DFT results

Task: estimate the RPBE ΔSCF on r2SCAN+rVV10 geometries result for a Si atom (bonded to H and 3 C) of intact adsorbed SiHMe3 on clean TiN(100) surface (coverage 0.86 per nm²) (remark: not checked against measurements; the hole is probably overscreened in this small cell).
Answer: core-level Si 2p3/2 binding-energy shift (relative to Si bonded to H and 3 C in gaseous SiHMe3, after adding the adsorbate-free surface's work function) -1.32 eV

Q: What does DD-PBE0 give for O-site N in amorphous Ga-Zn mixed oxide ([Ga]:[Zn] = 5:1) (at an O site originally bonded to Ga at 1.81 Å, Ga at 1.84 Å, Zn at 2.08 Å, Fermi level at the conduction band minimum, against ½N2 and ½O2) (remark: a learned potential made the glass; not checked against measurements, and a related check on crystals missed; one site in one model)?
A: The E^f (q = +1) is 7.13 eV and the E^f (q = -1) is 2.73 eV.

Q: What does transition-state theory on rev-vdW-DF2//r2SCAN+rVV10 give for the reaction [C2H3O2]* + WCl5 → Cl* + [C2H3O2]WCl4* at a full inhibitor layer of acetic acid (bound by AcOH → C2H3O2* + ½ H2; 7.4 per nm²) on bare W(110) (1.48 nm² cell, gas at 10 Pa) (remark: not checked against measurements; from a constrained structure, not a true saddle; the adsorbed precursor is ionized, so this holds only at about one per cell; the final products' energy is unknown; with estimated vibrations)?
A: The common logarithm of the net per-site reaction rate in s⁻¹ at 250 °C, competition from other reactions ignored is -32.6, the common logarithm of the net per-site reaction rate in s⁻¹ at 400 °C, competition from other reactions ignored is -25.5 and the common logarithm of the net per-site reaction rate in s⁻¹ at 550 °C, competition from other reactions ignored is -20.9.

Q: What does transition-state theory on HSE06-D3(BJ)//r2SCAN+rVV10 give for the reaction O-Mo(NtBu)2(NMe2)* + H2O → O-Mo(NtBu)(NHtBu)(NMe2)(OH)* (addition across a double bond; following O-H* + Mo(NtBu)2(NMe2)2 → O-Mo(NtBu)2(NMe2)* + HNMe2; the grafted Mo is bonded to one O of the surface) on α-cristobalite SiO2(101) with 4.9 single silanols per nm² (1.63 nm² cell) (remark: not checked against measurements)?
A: The base-10 logarithm of the per-site rate (s⁻¹, per free site) of barrier crossing from the gas at 1 Torr and 100 °C is -10.6, the base-10 logarithm of the per-site rate (s⁻¹, per free site) of barrier crossing from the gas at 1 Torr and 200 °C is -7.9, the base-10 logarithm of the per-site rate (s⁻¹, per free site) of barrier crossing from the gas at 1 Torr and 300 °C is -6.1, the base-10 logarithm of the per-site rate (s⁻¹, per free site) of barrier crossing from the gas at 1 Torr and 400 °C is -4.9 and the log10 k (s⁻¹) for barrier crossing from the adsorbed state, 100 °C is -3.0.

Q: What does r²SCAN give for Zn on Si's site in 3C-SiC (F-43m) (remark: the spin is unsure)?
A: The unpaired-spin count for q = 0 is 2, the unpaired-spin count for q = -1 is 1, the unpaired-spin count for q = -2 is 0.0 and the Zn local moment for q = -1 (PAW sphere) is 0.08 μB.

Q: What does PBEsol + dilute-defect thermodynamics with r2SCAN vibrations give for Al vacancy in Al3Sc (Pm-3m) (remark: the same calculation in r2SCAN missed its lab check on diffusion in compounds)?
A: The log10 c$_{eq}$ (per lattice site) at 400 °C, stoichiometric composition is -9.5, the lg c$_{d}$ at thermal equilibrium, 400 °C, +0.2 at.% Al off stoichiometry, c$_{d}$ per lattice site is -11.8 and the lg c$_{d}$ at thermal equilibrium, 400 °C, +0.2 at.% Sc off stoichiometry, c$_{d}$ per lattice site is -7.4.

Task: estimate the DD-RSH-CAM result for interstitial H in zinc-blende CdS (F-43m) (remark: this method missed its lab check).
Answer: (+/-) transition level above the valence band 2.52 eV and (+/-) transition level below the conduction band 0.16 eV

Task: estimate the DD-PBE0 on HSE06 geometries result for a vacant oxygen site in m-zirconium oxide (charge +1, spin 1/2, on the O site with 3 Zr at a mean 2.09 Å, about C1 symmetry, nucleus: Zr with 6 O at 2.04 to 2.26 Å, with the most spin) (remark: hardly checked against measurements for such a metal; much of the isotropic part may be the PAW potential's error; the isotropic part is numerically unsure by about 3 MHz; the orbital term is left out, and may be large; the isotropic part lacks core polarization).
Answer: a$_{iso}$(⁹¹Zr) -68.9 MHz

Q: What does HSE06-D3//r2SCAN+rVV10 give for NbCl$_{5}$ adsorbate on a bare α-Al$_{2}$O$_{3}$(0001) slab (coverage 0.73 per nm², reacted: split into NbCl4 (on Al and O) and Cl (on Al), 1 Nb-Cl bond opened) (remark: not checked against measurements; other products may be lower)?
A: The reactive adsorption energy relative to the gas-phase molecule (negative = exothermic) is -3.80 eV.

Task: estimate the optB86b-vdW on r2SCAN geometries result for $\mathrm{Va_{N}}$-mediated $\mathrm{Co_{N}}$ diffusion in TiTaN$_{2}$ (titanium tantalum nitride) (No. 141) (an ordered alloy) (remark: not checked against measurements; activation energies built on it missed their lab check).
Answer: 3D migration barrier 2.47 eV and highest saddle-point energy for solute jumps, relative to the most stable solute–vacancy pair 2.06 eV

Q: What does r2SCAN+rVV10 give for adsorbed SiH$_{3}$(NiPr$_{2}$) on hydroxylated bixbyite-type Y$_{2}$O$_{3}$(111), 3.1 bridging OH/nm² (coverage 0.52 per nm², intact)?
A: The shortest adsorbate–surface H–Y distance is 2.30 Å, the shortest adsorbate–surface Si–O distance is 1.71 Å, the largest Si-H bond length change upon adsorption is 0.088 Å and the largest Si-N bond length change upon adsorption is 0.034 Å.

Task: estimate the scalar-relativistic r2SCAN result for an isolated system of one neutral cadmium atom and one neutral barium atom (lowest electronic state found, relative to the separate atoms) (remark: not checked against measurements).
Answer: two-body interaction energy at 0.8 Å separation 738.4 eV, two-body interaction energy at 0.9 Å separation 466.3 eV, two-body interaction energy at 1 Å separation 294.1 eV, two-body interaction energy at 1.1 Å separation 188.6 eV, two-body interaction energy at 1.2 Å separation 123.8 eV and two-body interaction energy at 1.3 Å separation 83.18 eV